First-principles data

cubic AlSb(111)B deposited on tetragonal BaTe2(100) by r²SCAN+rVV10 → interfacial work of separation 1.01 J m⁻², minimum atom–atom distance between film and substrate 2.61 Å, interfacial dipole shift 0.72 eV
boron-doped CoSi2/Si(111) interface of type B, with the dopant on Si sites, 2D concentration of 1.95×10¹⁴ atoms per cm² by HSE06 (remark: another sort of site lies lower; the Fermi level reaches a band edge; a lone dopant may differ; an idealized interface; the same calculation in r2SCAN failed its lab check) → change in the conduction-band Schottky barrier with dopant segregation (doped − undoped) 0.45 eV
largely disordered Sr3V on amorphous HfO2 with 2 O/nm² between them by r2SCAN (remark: a learned potential made the glass; this method failed its lab check) → effective work function of the metal on the dielectric 3.377 eV
β-Ga2O3(100) contacted by ErPt3 by r²SCAN with HSE06 band edges (remark: this method failed its lab check; 4f levels left out) → Schottky barrier Φn 0.14 eV, Schottky barrier Φp 4.05 eV
C in place of N at the interface of ZrB2(0001) on GaN(0001), 2.85×10¹⁴ per cm² by HSE06 (remark: a lone dopant may differ; an idealized interface; the same calculation in r2SCAN failed its lab check on Si and Ge) → energy for N-site substitution in the GaN interior with respect to the main interfacial site 1.35 eV, energy on the N site in the fourth atomic layer of GaN relative to the main interface site 0.72 eV, energy change on moving the impurity from the main interface site to the N site in the second atomic layer of GaN 0.00 eV
Lu5Si3 on Si(001), with segregated Pt by r2SCAN → interface energy 0.49 J m⁻²
hexagonal ZnO(10-10) grown on triclinic HfZrO4(101) [baddeleyite (-101)] by r²SCAN+rVV10 with HSE06 band edges → barrier height for holes going from the film to the substrate 0.27 eV, barrier height for electrons going from the substrate to the film -2.58 eV
hexagonal WN(10-10) deposited on orthorhombic PdSe2(001) by r²SCAN+rVV10 → minimum atom–atom distance between film and substrate 2.67 Å, interfacial dipole shift 0.51 eV
AlAs0.125P0.875/In0.125Ga0.875P0.9375Sb0.0625 heterojunction on a (001) AlAs0.125P0.875 substrate by HSE06+SOC → barrier height for electrons going from the first layer to the second layer 0.517 eV, barrier height for holes going from the first layer to the second layer -0.775 eV, calculated energy gap of the first layer 2.169 eV, calculated energy gap of the second layer 1.910 eV
H interstitial at the WSi2(110)/Si(111) interface, 2D concentration of 1.95×10¹⁴ atoms per cm² by HSE06 (remark: another sort of site lies lower; a nearly equal site gives another shift; the contact is strongly strained; a lone dopant may differ; an idealized interface; the same calculation in r2SCAN failed its lab check) → relative energy of an interstitial in bulk silicon (main interface site as zero) 1.29 eV, energy for Si-site substitution in the second atomic layer of Si with respect to the main interfacial site -0.90 eV, energy of an interstitial at the interface relative to the main interface site 0.00 eV, relative energy of an interstitial in the bulk of WSi2 (main interface site as zero) 1.19 eV
CaZrO3(001) covered by Ir(111) by r²SCAN+rVV10 (remark: this method failed a lab check: a work of adhesion's change between two substrates) → interfacial work of separation 1.57 J m⁻², metal–substrate work of adhesion Wa (not exceeding 2σ_metal) 1.57 J m⁻², contact angle 117 °
LaAlO3/YAl0.5Ga0.5O3 heterojunction on a (001) LaAlO3 substrate by a dielectric-dependent hybrid+SOC (remark: this method failed a lab check: barrier for electrons) → barrier height for electrons going from the first layer to the second layer 1.557 eV
Zn0.9Sc0.1O1.05 deposited on 4H-SiC by dielectric-dependent PBE0 (remark: a learned potential made the glass) → calculated energy gap of the insulator 3.153 eV
Nb2CS2/ZrSe2 monolayer contact by r²SCAN+rVV10 → rigid work of separation 0.278 J m⁻², interfacial spacing 3.292 Å, contact work function 5.786 eV, ΔE_vac on adding the sheet -0.087 eV
orthorhombic ScAlN2(110) deposited on fcc Cu(110) by r²SCAN+rVV10 (remark: this method missed its lab check) → static dielectric constant ε⊥ of the film perpendicular to its plane 10.3
crystalline Mg3Mo deposited on ZrO2 by r2SCAN (remark: a learned potential made the glass; this method failed its lab check) → effective work function of the metal on the dielectric 3.539 eV